DFT results

[transition-state theory on r²SCAN+rVV10] (101)-oriented alpha-cristobalite SiO2 with a silanol number of 4.9 OH/nm2 (all single silanols), reaction O-H* + TiBr4 → O-TiBr3* + HBr (first ligand exchange), 1.63 nm² supercell (remark: this method missed its lab check on barriers): log10 of the rate constant (s⁻¹) for reaction from the adsorbed state at 300 °C = 7.3, log10 of the rate constant (s⁻¹) for reaction from the adsorbed state at 400 °C = 7.9
[DFT-HSE06] diamond cubic Si (Fd-3m), Zn on Si's site next to Zn on Si's site, charge -1, spin 1/2, about C2h symmetry, nucleus: Zn with 3 Si at 2.33 to 2.38 Å and 1 Zn at 2.87 Å, part of the defect, 2.38 Å from the atom with the most spin, mean of 2 alike (remark: probably depends on the cell's size; the isotropic part lacks core polarization): isotropic hyperfine coupling constant of ⁶⁷Zn = -15.4 MHz, Zn-67 anisotropic HFCC A_dip (A∥ = A_iso + 2A_dip) = 6.07 MHz
[r²SCAN with semicore states] non-crystalline InGaZnO4 formed by cooling at 270 kelvin per picosecond, O atom (bonded to 2 Ga and 1 Zn at 1.84 to 1.99 Å), quenched structure 5, no defects (remark: such values missed their lab check; a learned potential made the glass): ¹⁷O quadrupolar coupling constant C_Q = 4.23 MHz
[r²SCAN+rVV10//rev-vdW-DF2] the reaction cyclo[C(CH(CH2)(CH3))CHCHC(CH3)CHCH]* → cyclo[C(C(CH2)(CH3))CHCHC(CH3)CHCH]* + H* on Ru(10-15) (remark: the same calculation in rev-vdW-DF2 missed its lab check): activation energy (Ea) relative to the adsorbed reactant state = 0.36 eV
[harmonic transition-state theory on r²SCAN+rVV10//rev-vdW-DF2] F–H bond scission in adsorbed HF on Mo(110) with a F precoverage of 10.7 × 10^14 cm⁻², surface cell area 1.12 nm² (remark: the same calculation in rev-vdW-DF2 missed its lab check on clean surfaces' barriers; the layer rearranges into a higher form than its reference, and a lower one may exist; the layer has a lower arrangement that the search missed): log10 of the reverse reaction rate per site in s⁻¹ at unit coverages and 300 °C = -1.1
[DFT-r2SCAN] m-HfO2, carbon substitutional on oxygen adjacent to a nitrogen substitutional on oxygen, q = +2, 3-coordinate O site, point group C1: C–N bond length at the defect = 1.239 Å, total spin magnetic moment = 1 μ_B